Calculated properties

Formula  Method  Remark  ΔE_sub of N relative to the most stable N state there [eV]  Energy of N in the interstitial position above its ground-state configuration there [eV]
nitrogen diffusion along the (11-23)[1-100] symmetric tilt grain boundary in hexagonal close-packed ruthenium  PBEsol  the same calculation in r2SCAN missed its lab check  1.00  0.00